Cu1 Ga1 Ta4 (space group P4/mcc), neutral Ta$_{Cu}$, 24-site supercell / r2SCAN / average displacement of first-nearest-neighbor atoms away from the defect site: 0.099 Å / largest displacement of a host atom: 0.117 Å
Fe3 Mn1 N4 (space group I$\bar{4}$2m), neutral Mn$_{Fe}$ (site 2 of 2), 32-site supercell / r2SCAN (remark: doubtful) / average displacement of first-nearest-neighbor atoms away from the defect site: 0.031 Å / largest displacement of a host atom: 0.077 Å